Simulation summary

At the LAK on r²SCAN geometries level, an O atom (bonded to 2 In and 2 Ga; to 3 In and 2 Ga without the defect; 3.65 Å from the defect) at interstitial H (charge -1; as a hydroxyl; nearest metals Ga at 2.3 Å, In at 2.4 Å, Ga at 2.4 Å, Ga at 2.6 Å and In at 3.0 Å) in non-crystalline InGaZnO4 (remark: such values missed their lab check; a learned potential made the glass; metals trap two of the electrons, and in HSE06 such forms are almost never as stable as charge +1; includes a lasting rearrangement of the glass) shows an electric quadrupole coupling constant C_Q of the O-17 nucleus of 4.71 MHz.